{"formula": "Zr2Hf3C4N", "sg": "Cm", "case": "biaxial ε_∥ = -1%, (100) plane", "xc": "LAK", "density of states within about 0.2 eV of the Fermi level [states/eV per atom]": 0.138}
{"formula": "B2 HfCo", "xc": "GGA-PBE", "remark": "not the ground state; doubtful", "density of states within about 0.2 eV of the Fermi level [states/eV per atom]": 0.770, "largest spin moment on one atom [μB]": 0.946}